Computed values

Formula, Case, Functional, Remark, "E_onset (O K-edge, σ = 0.25 Mb) [eV]", Normalized first moment of the O K-edge XAS spectrum over 528–548 eV [eV], Oxygen K-edge absorption peak energy (1st of 3 peaks) [eV], "E_peak (O K-edge XAS, 2nd of 3 peaks) [eV]", hν at O K-edge XAS peak 3 of 3 [eV]
amorphous InGaZnO4 of low density (5.53 g/cm³), "O atom (neighbours Ga at 1.83 Å (which has 4 O), In at 2.13 Å (5 O), In at 2.13 Å (5 O)), defect-free, quenched sample 4, 1 eV broadening, energy scale calibrated to ZnO's measured peak", LAK with a full core hole on r2SCAN geometries, such values missed their lab check; a learned potential made the glass, 531.64, 538.48, 533.0, 538.0, 545.1